trigonal NaRbNbSe2 (sodium rubidium niobium selenide) (P3m1)
functional: LDA
DOS within ~0.2 eV of EF: 0.543 states/eV per atom

tetragonal intermetallic AgAuPb4 (I422)
functional: LDA
DOS within ~0.2 eV of EF: 0.383 states/eV per atom

cubic Sr2MgOsO6 (strontium magnesium osmium oxide) (Fm-3m)
functional: PBEsol
DOS within ~0.2 eV of EF: 0.428 states/eV per atom
spin polarisation near the Fermi level: 46.94 %
largest local spin magnetic moment μ_spin: 1.104 μB

tetragonal intermetallic Hf2Ni2Al (P4/mbm), biaxially strained by +1.6% in the (001) plane
functional: rSCAN
DOS within ~0.2 eV of EF: 0.540 states/eV per atom